Computed values

compound & space group & case & functional & minimum P-Cu distance [Å] & displacement of P from the ideal lattice site [Å] \\
\hline
Cu & Fm-3m & Co-P pair (Co on Cu's site and P on Cu's site), 2.44 Å pair in a 108-site cell, parent sites 2.53 Å apart, 4 host atoms common to both first shells & DFT (r2SCAN) & 2.51 & 0.04 \\